- MgNiSn2 (Cmcm): DFT (r2SCAN) atomic volume 19.7 Å3/atom
- Al3RhNi2Hf3 (No. 189): DFT (r2SCAN) atomic volume 16.0 Å3/atom
- LiPtI4 (P21/c): r2SCAN+rVV10 atomic volume 31.2 Å3/atom
- HfEuLi2F8 (No. 82): DFT (r2SCAN) atomic volume 12.1 Å3/atom
- Cr4Ta2C3As3 (No. 15): DFT (r2SCAN) atomic volume 12.9 Å3/atom
- Zr2VPd4As4 (Pm): DFT (r2SCAN) atomic volume 17.5 Å3/atom
- Mn2C (No. 60): DFT (r2SCAN) atomic volume 10.5 Å3/atom
- PtNiTlO4 (No. 74): r2SCAN+U atomic volume 12.9 Å3/atom
- CuCeNa2Cl8 (No. 2): r2SCAN+U+rVV10 atomic volume 25.2 Å3/atom
- WSc (No. 129): DFT (r2SCAN) atomic volume 19.8 Å3/atom
- In2Au7Ag2 (No. 71): DFT (r2SCAN) atomic volume 19.0 Å3/atom
- AlSr3Si3 (No. 12): DFT (r2SCAN) atomic volume 26.2 Å3/atom